DFT results

Formula & Case & Functional & Remark & Local s spin magnetization inside the PAW sphere [electrons] & l = 1 projected spin population in the atom's PAW augmentation sphere [electrons] \\
\hline
low-density a-InGaZnO$_4$ (ρ = 5.53 g/cm³) & O atom (neighbours Ga at 1.89 Å (which has 4 O), Ga at 1.91 Å (3 O), In at 2.12 Å (5 O); 3.04 Å from the defect) at an O vacancy (charge +1; the missing O was bonded to 1 Ga and 2 Zn; nearest metals Ga at 1.6 Å, Zn at 1.9 Å, Ga at 3.0 Å, Zn at 3.2 Å and Ga at 3.7 Å) & LAK on r²SCAN geometries & a learned potential made the glass; this form is never the stable one in HSE06 & 0.005 & 0.051 \\